First-principles data

Task: estimate the r²SCAN+rVV10 result for a surface N atom (bonded to 5 Ti, and to B of the adsorbate; level with the adsorbate-free surface's top heavy atom) beside the adsorbed product of the step BCl3 → BCl2* + Cl* on bare TiN(100) (coverage 0.86 per nm²) (remark: the product may have lower forms).
Answer: shortest bond length N-Ti 2.12 Å, longest bond length N-Ti 2.24 Å and bond length N-B (to the adsorbate) 1.47 Å